{"compound": "h-BN", "system": "complex formed by antisite boron on the nitrogen sublattice and a vacant nitrogen site, at the measured lattice, charge 0, spin 1/2, about Cs symmetry, nucleus: B with 2 N at 1.44 to 1.47 Å and 1 B at 1.63 Å, 1.63 Å from the atom with the most spin", "method": "r2SCAN on HSE06 geometries", "boron-11 quadrupole coupling constant (QCC) [MHz]": 4.40, "Voronoi spin population of the atom [electrons]": 0.056}